[rev-vdW-DF2] AlMe2Cl adsorbed on bare Ir(111), coverage 0.98 per nm², intact (remark: partly dissociated, with a bond stretched by over 18%): closest bonding distance of adsorbate Al to surface Ir = 2.47 Å
[r2SCAN on HSE06 geometries] alpha-quartz silicon(IV) oxide, interstitial H atom paired with O-site N, charge +1, spin 1/2, about C1 symmetry, nucleus: Si with 3 O at 1.58 to 1.59 Å and 1 N at 1.80 Å, 1.8 Å from the atom with the most spin, mean of 2 alike (remark: the isotropic part lacks core polarization): isotropic part of the ²⁹Si hyperfine tensor = 31.5 MHz, anisotropic ²⁹Si hyperfine constant b (A∥ = a + 2b) = 0.41 MHz
[rev-vdW-DF2] the reaction BHF2* → BF2* + H* on Ru(0001) (remark: this method missed its lab check): intrinsic activation energy of the surface step, from the adsorbed reactant = 0.01 eV, transition-state energy referenced to the vapor-phase reactant = -0.97 eV
[r2SCAN] one F atom replacing one O atom in amorphous In-Ga oxide (In:Ga atomic ratio 1:2), charge -1, as a fluoride ion, with two electrons trapped near it, with F bonded to Ga at 1.88 Å, Ga at 2.12 Å (remark: a learned potential made the glass; the ion has left its site, so it's more like an interstitial near a neutral vacancy): highest local vibrational mode frequency of the defect (harmonic, frozen host) = 454 cm^-1, Bader charge on that F atom = -0.80 e
[r2SCAN+rVV10] M-phase (P21/c) ZrO2 (-101) film with 8 layers of metal ions and vacuum on both sides, at +3% biaxial strain, bare (remark: the same calculation in HSE06 missed its lab check; the k-mesh can miss a band edge): E_vac − E_VBM(bulk) averaged over both surfaces = 6.54 eV
[rev-vdW-DF2//r2SCAN+rVV10] amorphous HfO2 surface with an OH density of 6.7 nm⁻², reaction O-H* + HfCp2Me2 → O-Hf(C5H5)2Me* + CH4 (HfCp2Me2 = bis(cyclopentadienyl)dimethylhafnium) at a full inhibitor layer of (dimethylamino)trimethylsilane (bound by SiMe3(NMe2) + H* → SiC3H9* + C2H7N; 2.5 per nm²), less one molecule per cell,, 1.19 nm² cell (remark: not checked against measurements; one patch of a glass that a learned potential made): ETS − E(separated reactants) = 0.29 eV, energy barrier with respect to the adsorbed state = 1.16 eV, shift of the transition-state energy by the inhibitor, inhibited less uninhibited surface, each at its best site = 0.56 eV, energy change of reaction from isolated reactants to adsorbed products = -1.35 eV, reaction energy from the separated reactants to the separated products = -1.74 eV
[G₀W₀@r2SCAN + r2SCAN relaxation energies] zinc-blende Ge0.5Si0.5 (space group #216), Ge-site Ca (remark: not converged with the cell's size; not checked against measurements): ε(0/-1) − Ev = 0.49 eV, ε(-1/-2) − Ev = 0.75 eV
[r2SCAN] a-InGaO (In:Ga = 1:5), O atom (bonded to 1 In and 2 Ga at 1.88 to 2.09 Å), defect-free, quenched sample 1 (remark: such values missed their lab check; a learned potential made the glass): ¹⁷O quadrupole coupling constant (C_Q) = 5.99 MHz, electric field gradient asymmetry parameter = 0.09
[HSE06] elemental silicon, interstitial Cu atom paired with a Zn substitutional, charge 0, spin 1/2, about Cs symmetry, nucleus: Zn with 4 Si at 2.27 to 2.55 Å and 1 Cu at 2.32 Å, part of the defect, 2.55 Å from the atom with the most spin (remark: the isotropic part lacks core polarization): a_iso(⁶⁷Zn) = -6.76 MHz, ⁶⁷Zn dipolar hyperfine coupling T (A∥ = a_iso + 2T) = 7.35 MHz
[CCSD(T)//ωB97X-D3(BJ)] polar dissociation of an isolated CrO2I2 molecule to CrOI2⁺ and O⁻ by electron impact (remark: not checked against measurements; some of this molecule's thresholds have a large triples correction; a ground state's spin is unsure): thermochemical onset at 0 K = 12.92 eV
[LC-ωPBE-D3(BJ)/SMD//B3LYP-D4] aq. HO2⁻ oxidation of SiH3-SnH3 (Si-Sn bond, cluster model for SiGeSn), 3 further explicit waters, etchant at 1 mol/L, multistep oxidation (remark: this method missed its lab check): G(reactant complex) − G(separated reactants) at 25 °C = 15.3 kJ/mol, G(TS1) − G(separated reactants) for Si–O formation at 25 °C = 35.1 kJ/mol, G_rel of the intermediate (adduct, 25 °C, separated reactants as reference) = 27.3 kJ/mol, Gibbs free energy of TS2 (Sn–O bond formation, Si–Sn and O–O bond cleavage, H transfer) relative to the separated reactants at 25 °C = 66.4 kJ/mol, product-complex free energy at 25 °C, referenced to the free reactants = -403.8 kJ/mol
[r2SCAN+rVV10] t-phase ZrO2 (space group P42/nmc) with 6.25 cation% Ge, clamped to the polar phase's (001) plane at -1% biaxial strain, in its own lowest orientation, one quasi-random Zr30Ge2O64 cell (remark: not checked against measurements): min(apc, bpc, cpc) = 4.992 Å, intermediate pseudo-cubic cell parameter = 5.092 Å, longest pseudocubic lattice parameter = 5.243 Å
[r2SCAN] cubic Laves phase ZrMo2 (remark: not checked against measurements): Zr s contribution to the projected density of states at the Fermi level = 1 %, PDOS_Zr-p(EF)/ΣPDOS(EF) = 2 %, percentage Zr d character of the projected density of states at the Fermi level = 30 %, Mo s contribution to the projected density of states at the Fermi level = 8 %, PDOS_Mo-p(EF)/ΣPDOS(EF) = 6 %, percentage Mo d character of the projected density of states at the Fermi level = 54 %
[ωB97M-V//ωB97X-D3(BJ)] the gas-phase dissociation MoCp2F2 → MoCp2F + F (remark: not checked against measurements): bond cleavage energy at 0 K = 3.89 eV
[G₀W₀@r2SCAN + r2SCAN relaxation energies] c-boron nitride, interstitial As atom (remark: a lower state may be missing; not converged with the cell's size; the host's gap may be too narrow; the guest may have taken a host atom's site; not checked against measurements): ε(+1/0) − Ev = 3.48 eV
[PBEsol] Y-substituted AlN in the rocksalt structure (Y cation-site fraction 25%), stress-free, one quasi-random Al36Y12N48 cell (remark: the same calculation in r2SCAN+rVV10 missed its lab check): relative energy (wurtzite phase = 0) = 255.5 meV per formula unit